With DFT-r2SCAN, we obtain for the Ni3Sc–a-ZrO2 interface (remark: a learned potential made the glass; this method failed a lab check: effective work function on HfO₂) an effective work function of 3.953 eV.
Calculations on the Zr6FeAl2/Si(100) metal-semiconductor junction with DFT-r2SCAN yield an interface energy of -0.63 J/m².
Calculations on TaBO4(100) on a Ba4Ta2O9(0001) substrate with r²SCAN+rVV10 with HSE06 band edges yield a valence offset (film less substrate) of -4.00 eV and a conduction offset (film less substrate) of -4.31 eV.
With r²SCAN+rVV10, we obtain for hexagonal BN(0001) covered by triclinic HfZrO4(101) [baddeleyite (-101)] a work of separation of 0.44 J/m², a shortest distance across of 1.54 Å and an interface dipole of -0.17 eV.
With r²SCAN+rVV10, we obtain for Pbcn Mo2C(111) on Pbcn W2C(111) a work of separation of 6.91 J/m², a shortest distance across of 2.09 Å and a contact potential of -0.30 eV.
Calculations on the Be(0001)/fluorite-type CaF2(111) interface with r²SCAN+rVV10 (remark: this method failed a lab check: a work of adhesion's change between two substrates) yield a work of separation of 0.38 J/m², a work of adhesion (at most twice the metal's surface energy) of 0.38 J/m² and a contact angle of 144 degrees.
Calculations on I-42d AgInS2(110) on I-42d AgGaSe2(110), fit 3 with r²SCAN+rVV10 (remark: this method missed its lab check) yield a valence offset (film less substrate) of -0.36 eV and a conduction offset (film less substrate) of -0.39 eV.
Calculations on Pnma Co2Si(101) on P4/mmm FePt(100) with r²SCAN+rVV10 yield a shortest distance across of 2.30 Å and a contact potential of 1.09 eV.
With r²SCAN+rVV10 with HSE06 band edges, we obtain for ZnO(11-20) on a Ba3As2O8(0001) substrate a valence offset (film less substrate) of 1.04 eV and a conduction offset (film less substrate) of -2.71 eV.
Calculations on a-HfSiO4 on a SiGe substrate with DFT-r2SCAN (remark: a learned potential made the glass; this method failed its lab check) yield an insulator density of 5.170 g/cm³ and an insulator's optical permittivity of 2.932.
With r²SCAN+rVV10 with HSE06 band edges, we obtain for ScNiSb(110) on an Y2Ti2O7(110) substrate a valence offset (film less substrate) of 4.16 eV and a conduction offset (film less substrate) of 0.02 eV.
Calculations on AlAs(110) on a BaSrTi2O6(100) [perovskite (110)] substrate with r²SCAN+rVV10 with HSE06 band edges yield a valence offset (film less substrate) of 3.19 eV and a conduction offset (film less substrate) of 1.87 eV.
Calculations on largely disordered Ca on amorphous Al2O3 with 7 O/nm² between them with DFT-r2SCAN (remark: a learned potential made the glass; this method failed its lab check) yield an effective work function of 3.119 eV.
With DFT-r2SCAN, we obtain for crystalline AuTa on amorphous HfSiO4 with 7 O/nm² between them (remark: a learned potential made the glass) a work function of the parted electrode of 5.562 eV and a unrelaxed work of separation of 1.847 J/m².
With r²SCAN+rVV10, we obtain for FeNi3(111) covered by WN(0001) a work of separation of 5.67 J/m², a shortest distance across of 2.38 Å and a contact potential of 0.11 eV.
Calculations on the Ta3Sb/AlN(0001) metal-semiconductor junction with DFT-r2SCAN yield an interface energy of 2.33 J/m².